First-principles data

Compound & Space group & expt. & Theory & Bulk modulus B0 [GPa] \\
\hline
C15 lanthanum dialuminide & - & bulk modulus 69 GPa & DFT-r2SCAN & 70 \\
Cr2TiS4 & C2/m & - & DFT-r2SCAN & 79 \\
K2HfF6 & Fm-3m & - & DFT-r2SCAN & 18 \\
cubic perovskite strontium tin oxide & - & - & DFT-r2SCAN & 167 \\